DFT (PBE) predicts that YLuO3 (P3m1) (+2.4% biaxial strain in the (0001) plane) has a lattice strain Δd/d$_0$ of the (0001) planes of -2.559 %.
PET-OMAD-S+D3(BJ) (machine-learned potential) gives monoclinic InAlPBi (Pm, monoclinic) a lowest zone-center optical phonon frequency (negative if imaginary) of 20.76 cm-1.
DFT (PBEsol) predicts that orthorhombic MnFe$_3$ (Pmm2, orthorhombic) ((010) biaxial strain, ε = -1.6%) has an a-axis lattice constant of 2.399 angstrom, a length of lattice vector b of 3.887 angstrom, a c-axis length of 4.150 angstrom, a volumetric mass density of 9.547 g/cc, an average nearest-neighbor distance of 2.382 angstrom and a distance from manganese to the closest atom in its first coordination shell of 2.381 angstrom.
MACE-MPA-0 (machine-learned potential) predicts that monoclinic Hf$_5$NbN$_6$ (C2/m, monoclinic) (under uniaxial strain of -2% in the [100] direction) has an atomic volume of 11.5 A^3/atom.